Simulation summary

Formula & Case & Functional & Remark & Result \\
\hline
wurtzite-structure ZnO with 25% of its cation sites occupied by Cd & single-domain (0001) epitaxial film, +1% biaxial strain, alloy modeled by one Zn36Cd12O48 SQS & r²SCAN+rVV10 & not checked against measurements & elastic stiffness coefficient c11 (Voigt notation) 186 GPa; elastic stiffness coefficient c12 (Voigt notation) 123 GPa; elastic stiffness coefficient c13 (Voigt notation) 109 GPa; elastic stiffness coefficient c33 (Voigt notation) 165 GPa; elastic stiffness coefficient c44 (Voigt notation) 32 GPa \\
wurtzite AlN co-doped with Be (16.7% of cation sites) and Ti (16.7% of cation sites) & single-domain, fully relaxed Al32Be8Ti8N48 supercell, one special quasi-random structure & HSE06 & not checked against measurements & elastic stiffness coefficient c11 (Voigt notation) 352 GPa; elastic stiffness coefficient c12 (Voigt notation) 140 GPa; elastic stiffness coefficient c13 (Voigt notation) 125 GPa; elastic stiffness coefficient c33 (Voigt notation) 264 GPa; elastic stiffness coefficient c44 (Voigt notation) 114 GPa \\
polar Pca2₁ phase of ZrO2 with 12.5 cat.% Sc and F on 6.25% of anion sites & zero stress, single Zr28Sc4O60F4 SQS, single domain, axis 1 ∥ long axis, axis 3 ∥ P (fluorite reference) & GGA-PBEsol & not checked against measurements & elastic stiffness coefficient c11 (Voigt notation) 351 GPa; elastic stiffness coefficient c22 (Voigt notation) 358 GPa; elastic stiffness coefficient c33 (Voigt notation) 356 GPa; elastic stiffness coefficient c23 (Voigt notation) 122 GPa; elastic stiffness coefficient c13 (Voigt notation) 104 GPa; elastic stiffness coefficient c12 (Voigt notation) 137 GPa \\
wurtzite-structure AlN with 33.3% of its cation sites occupied by Y & single-domain (0001) epitaxial film, -3% biaxial strain, alloy modeled by one Al32Y16N48 SQS & LDA & not checked against measurements & elastic stiffness coefficient c11 (Voigt notation) 252 GPa; elastic stiffness coefficient c12 (Voigt notation) 139 GPa; elastic stiffness coefficient c13 (Voigt notation) 139 GPa; elastic stiffness coefficient c33 (Voigt notation) 275 GPa; elastic stiffness coefficient c44 (Voigt notation) 47 GPa \\